Simulation summary

With DFT-r2SCAN, we obtain for a Ga atom (bonded to 4 O; 3.93 Å from the defect) at an O vacancy holding two H (charge +2; as one H on metal and a hydroxyl; the missing O was bonded to 2 Ga and 1 Zn; nearest metals Ga at 1.7 Å, Zn at 1.9 Å, Ga at 2.5 Å, Ga at 3.1 Å and In at 3.5 Å) in amorphous In-Ga-Zn oxide (In:Ga:Zn = 1:3:2) (remark: not checked against measurements; a learned potential made the glass; without the cell's charged background, about 0.2 eV higher per unit of positive charge; with the core hole its sign may differ) a Ga 1s BE shift (initial state only) vs. mean Ga BE of the defect-free film of -0.02 eV and a Ga 1s BE shift (initial state only, same atom, defective minus pristine) of -0.12 eV.
Calculations on an ordered monolayer of the alkyne C14H26 (R-C≡CH → RCC* + ½ H2, R = dodecyl) on unmodified copper (100) (grafting density 3.94 molecules/nm², 1 per simulation cell) with optB88-vdW on rev-vdW-DF2 geometries (remark: not checked against measurements) yield an energy of reaction per attached molecule starting from the unfunctionalised substrate and the gas (negative if downhill) of -2.34 eV.
Calculations on the reaction BCl3 → BCl2* + Cl* (dissociative adsorption) on adsorbate-free α-quartz SiO2(0001) slab capped by siloxane linkages (in-plane supercell area of 1.44 nm²) with HSE06-D3(BJ)//r2SCAN+rVV10 with a CCSD(T) cluster correction (remark: not checked against measurements) yield a reactant adsorption energy (negative if bound) of -0.40 eV.
Calculations on an O atom (bonded to 3 Ga at 1.84 to 1.93 Å) (the higher in coupling of 2 such) in amorphous ternary oxide containing gallium and zinc in a mole ratio of 5 to 1 (defect-free, melt-quenched sample 2) with r2SCAN with semicore states (remark: such values missed their lab check; a learned potential made the glass) yield a ¹⁷O quadrupole coupling C_Q (eQV_zz/h) of 5.64 MHz.
With harmonic transition-state theory on rev-vdW-DF2, we obtain for CH3CH(ads) → CH3C(ads) + H(ads) on the Rh(211) surface (remark: this method missed its lab check on barriers) a base-10 logarithm of the forward reaction rate constant in s⁻¹ at 200 °C of 11.6, a base-10 logarithm of the forward reaction rate constant in s⁻¹ at 300 °C of 11.8, a base-10 logarithm of the forward reaction rate constant in s⁻¹ at 400 °C of 11.9 and a log10 of the backward rate constant in site⁻¹ s⁻¹ at 300 °C and unit coverages of 5.9.
Calculations on a rutile TiO2 supercell (16 formula units) with 1 Mg substituting for Ti and 2 F for O (lowest arrangement found, stress-free, space group C2/m, the ideal rutile cell's axes a ≤ b, single domain at 0 K and fixed strain) with r2SCAN+rVV10 with PBEsol's Born charges and ε∞ (remark: this method missed its lab check; functionals disagree on whether it's polar; the soft mode is very sensitive to the pseudopotentials; undoped rutile TiO2 comes out much too soft) yield a ΔD/(ε0 ΔE) along b between E = ±1 MV/cm of 149, a change in polarization along b on applying 1 MV/cm of 13.13 μC cm⁻² and a volumetric capacitive energy density at 1 MV cm⁻¹ along b of 5.66 J/cm³.
Calculations on H at the Ir/TiN coincidence phase boundary with (111) planes facing each other and N-terminated TiN (solute on an Ir site 1.5 Å from the interface, one per 1.02 nm², 16:13 cell match, 13.9° rotation, TiN strain 0.8% and 0.8%) with DFT-r2SCAN (remark: not checked against measurements; an idealized interface, with no sites tried inside the TiN; the solute relaxes over 1 Å off that site) yield a segregation energy relative to an interstitial site in bulk Ir (negative = favorable segregation) of -0.77 eV.
Calculations on one Kr atom in amorphous sp²-bonded BN (at one cell's bottleneck, in a ring of 7 B and 7 N atoms, centred 0.92 Å from the nearest atom of the undisturbed glass, closest contact Kr to B 1.93 Å, at the transition state) with r2SCAN+rVV10 (remark: the glass is a bond-switching model; bonds of the glass change) yield a net Bader charge of the krypton atom of 0.02 e, a largest atomic displacement u_max (glass atoms only) of 2.39 Å, a glass strain energy of 4.65 eV and a strain energy not recovered on removing the gas of 2.88 eV.
Calculations on HF-promoted aqueous hydrolysis of the Si–H bond in a SiH(SiH3)2-H cluster representing silicon (explicit solvation by 3 further H2O, 1 mol dm⁻³ etchant, by an associative mechanism) with ωB97M-V/C-PCM//B3LYP-D4 (remark: this method missed its lab check) yield a Gibbs energy of activation at 25 °C taken as the largest increase from the reactants or any preceding minimum of 154.5 kJ/mol and a log10 of the pseudo-first-order Eyring rate constant per bond in s⁻¹ at 25 °C and 1 mol/L etchant of -14.3.
Calculations on the reaction H(g) + CH3* → CH2* + H2(g) (abstraction by a radical) at a surface C atom at a step's edge on 4H-SiC(0001) with bilayer-height steps and H termination away from the reaction site (H on an adjacent C, 2.62 nm² surface cell) with r2SCAN+rVV10 (remark: this method missed its lab check on barriers) yield an Ea from the adsorbed state of 0.18 eV, a relative energy of the transition state (zero = separated reactants) of 0.12 eV, a backward barrier from the adsorbed products of 0.68 eV and an overall kinetic barrier for reaction and desorption (largest cumulative climb between any state and a later one) of 0.18 eV.
With DFT-r2SCAN, we obtain for a vacant Ti site in anatase titanium(IV) oxide [I41/amd, no. 141] (energetically preferred configuration in each charge state) (remark: not checked against measurements) a lowest eigenvalue of the elastic dipole tensor in charge state -4, with the Fermi level at the VBM (positive for lattice expansion) of -4.0 eV, an intermediate principal component of the defect elastic dipole in charge state -4, Fermi energy at the valence-band maximum, positive for a defect that expands the host of 15.9 eV and a largest principal value of the elastic dipole tensor in charge state -4 with the Fermi level at the VBM (positive for lattice expansion) of 15.9 eV.
With r2SCAN on r2SCAN+rVV10 geometries, we obtain for a free-standing (111) film of 5 cation layers cut from monoclinic (P21/c) HfO2 (with 2 × (O replaced by 2 F) on each face per 49 Å² cell) (remark: not checked against measurements) a surface energy σ (mean of both faces, relative to the crystal and free HF and H2O at 0 K) of 0.03 J/m², an E − E_ref (ref.: bulk monoclinic P21/c with isolated HF and H2O at 0 K) of 10.1 meV per cation, a total-energy change per oxygen atom of the bare film replaced by 2 F, with uptake of HF and release of H2O (exothermic if negative) of -2.205 eV and a size of the vacuum-level shift from one face to the other of 0.00 eV.